Calculated properties

When Ge₂Bi₂SeTe₄ (space group Cm, no. 8) is calculated with MACE-MPA-0 (machine-learned potential), the lowest optical phonon at the zone centre (negative if imaginary) is -120.5 cm⁻¹. When IrSn2 (space group Fm-3m) is calculated with GGA-PBE, the lowest optical phonon at the zone centre (negative if imaginary) is 139.3 cm⁻¹. When zincblende gallium nitride (space group F4̄3m, no. 216) (+1% [111] uniaxial strain) is calculated with GFN1-xTB (tight binding), the lowest optical phonon at the zone centre (negative if imaginary) is 401.4 cm⁻¹. When Ge₅C₇ (space group P3m1, no. 156) is calculated with PET-OMAD-S (machine-learned potential), the lowest optical phonon at the zone centre (negative if imaginary) is 34.17 cm⁻¹.